r2SCAN+U gives Y5V2O12 in P-1 a bulk modulus of 159 GPa.
HSE06 gives Ba2CeMnO5 in Pnma a largest atomic moment of 3.90 μB, a magnetisation of 0.00 T and a lead of parallel spins over the best other order of -58 meV per magnetic atom.